First-principles data

Within B3LYP-D4/C-PCM with no outer waters, aqueous [Cu(C4H4O4)(H2O)]⁻ (distorted T-shaped, singlet, ligand bound by 2 carboxyl O; ligand, in any protonation state: succinate) is found to have a Cu–O(carboxy) bond length, shortest of 1.937 Å, a maximum bond length d(Cu–O) to the ligand's carboxyl oxygen of 2.181 Å and a Cu–OH₂ distance of 1.992 Å.